Calculated properties

Crystal & Case & Functional & Unit-cell edge length a [angstrom] & Length of lattice vector c [angstrom] & Average nearest-neighbor distance at the 6-coordinate dopant site [angstrom] & Lattice volume change on a per-atom basis [%] \\
\hline
γ-molybdenum monocarbide & aluminum substituting for molybdenum, 1/18 substitution & r²SCAN & 2.916 & 2.809 & 2.242 & -0.019 \\